crystal  case  measured  method  remark  result
cubic ZrW2(111)/orthorhombic PdF4(100) stack  -  -  r²SCAN+rVV10 with HSE06 band edges  this method failed a lab check: a barrier's change between two metals on one substrate  electron Schottky barrier 1.39 eV; hole Schottky barrier 1.57 eV
tetragonal Sr2Nb5O9(001)/cubic NbFeSb(100) stack  -  -  r²SCAN+rVV10 with HSE06 band edges  this method failed a lab check: a barrier's change between two metals on one substrate  electron Schottky barrier 0.13 eV; hole Schottky barrier 1.13 eV
cubic PdCu3(100)/cubic ZnGa2O4(100) stack  -  -  r²SCAN+rVV10 with HSE06 band edges  this method failed a lab check: a barrier's change between two metals on one substrate  electron Schottky barrier 0.74 eV; hole Schottky barrier 3.68 eV
cubic ZrIr3(111)/tetragonal CdAs2(100) stack  -  -  r²SCAN+rVV10 with HSE06 band edges  this method failed a lab check: a barrier's change between two metals on one substrate  electron Schottky barrier 0.18 eV; hole Schottky barrier 0.73 eV
PtCoO2 on Ga2AsSb(110)  -  -  r²SCAN with HSE06 band edges  this method failed its lab check  electron Schottky barrier 0.18 eV; hole Schottky barrier 0.23 eV
Ga2AsSb(110)/Nb6C5 interface  -  -  r²SCAN with HSE06 band edges  this method failed its lab check  electron Schottky barrier 0.01 eV; hole Schottky barrier 0.40 eV
InGaAs2(001)/YB2 interface  -  -  r²SCAN with HSE06 band edges  this method failed its lab check  electron Schottky barrier -0.29 eV; hole Schottky barrier 0.81 eV
hexagonal Nb4AlC3(0001)/monoclinic Ag2SiS3(001) stack  -  -  r²SCAN+rVV10 with HSE06 band edges  this method failed a lab check: a barrier's change between two metals on one substrate  electron Schottky barrier 0.74 eV; hole Schottky barrier 1.76 eV
Ga on the shared Ge/Si sublattice at the interface of NiSi0.5Ge0.5(10-1) with Si0.5Ge0.5(111)  1.88×10¹⁴ cm⁻²  -  HSE06  an idealized interface; the same calculation in r2SCAN failed its lab check  n-type SBH 0.61 eV; Schottky barrier height for holes 0.31 eV
3C-SiC(110)/Fe interface  -  -  r²SCAN with HSE06 band edges  this method failed its lab check  electron Schottky barrier 0.47 eV; hole Schottky barrier 1.75 eV
tetragonal Sn(100)/trigonal CuScS2(11-20) stack  -  -  r²SCAN+rVV10 with HSE06 band edges  this method failed a lab check: a barrier's change between two metals on one substrate  electron Schottky barrier 0.73 eV; hole Schottky barrier 1.12 eV
GaSb(110)/Gd interface  -  -  r²SCAN with HSE06 band edges  this method failed a lab check: a barrier's change between two contacts on one III–V crystal; this method failed a lab check: a barrier's change between two nitrides or other such compounds on Si or Ge; 4f levels left out  electron Schottky barrier 0.39 eV; hole Schottky barrier 0.15 eV
Ir2Si on Cd2SeTe(110)  -  -  r²SCAN with HSE06 band edges  this method failed its lab check  electron Schottky barrier 0.03 eV; hole Schottky barrier 1.07 eV
cubic Ca(110)/rhombohedral KErTe2(10-14) stack  -  -  r²SCAN+rVV10 with HSE06 band edges  this method failed a lab check: a barrier's change between two metals on one substrate; 4f levels left out  electron Schottky barrier 0.16 eV; hole Schottky barrier 1.48 eV
GaN(000-1)/ZrNi3 interface  -  -  r²SCAN with HSE06 band edges  this method failed its lab check  electron Schottky barrier 0.76 eV; hole Schottky barrier 2.39 eV
VTe2–ML antimonene interface  -  -  r²SCAN+rVV10 with HSE06 band edges  this method failed a lab check: a barrier's change between two contacts, against spectra  electron Schottky barrier 1.238 eV; hole Schottky barrier 0.231 eV
CdSe(0001)/Ta5Si3 interface  -  -  r²SCAN with HSE06 band edges  this method failed its lab check  electron Schottky barrier -0.43 eV; hole Schottky barrier 1.84 eV
Au(111) coating on B-type pentoxide-structured Ta2O5(100)  -  Au on Ta2O5: Schottky barrier for electrons 1.6 eV (film, top electrode)  r²SCAN+rVV10 with HSE06 band edges  -  electron Schottky barrier 0.84 eV
c-BN(001)/V3Pd interface  -  -  r²SCAN with HSE06 band edges  this method failed its lab check  electron Schottky barrier 3.35 eV; hole Schottky barrier 2.43 eV
Cu(001) on ZrO2(−111) (baddeleyite structure)  -  Cu on ZrO2: Schottky barrier for electrons 3.25 eV (ALD film on (100) Si, internal photoemission)  r²SCAN+rVV10 with HSE06 band edges  -  electron Schottky barrier 1.44 eV
NiAl(110) on Na2O(110) (antifluorite structure)  -  -  r²SCAN+rVV10 with HSE06 band edges  -  electron Schottky barrier 0.21 eV
Fm-3m PtSn2(110) on P-4m2 HgCdTe2(100) [zincblende (110)]  -  -  r²SCAN+rVV10 with HSE06 band edges  this method failed a lab check: a barrier's change between two metals on one substrate  electron Schottky barrier -0.09 eV; hole Schottky barrier 0.52 eV
cubic Pt(100)/triclinic HfZrO4(101) [baddeleyite (-101)] stack  -  -  r²SCAN+rVV10 with HSE06 band edges  this method failed a lab check: a barrier's change between two metals on one substrate  electron Schottky barrier 2.71 eV; hole Schottky barrier 2.66 eV
tetragonal In(110)/cubic Ag2O(100) stack  -  -  r²SCAN+rVV10 with HSE06 band edges  this method failed a lab check: a barrier's change between two metals on one substrate  electron Schottky barrier 0.01 eV; hole Schottky barrier 1.02 eV